DFT results

r²SCAN+SOC gives La$_{2}$Zn$_{3}$Ga$_{2}$ (No. 12) (remark: doubtful: it includes the strain energy of another functional's geometry) a ΔE$_{f}$ of -0.51 eV atom⁻¹.

GGA-PBEsol gives a (100)-oriented surface of Ni$_{3}$Sb (No. 139) (9.2 Å thick layer) a work function of 4.74 eV.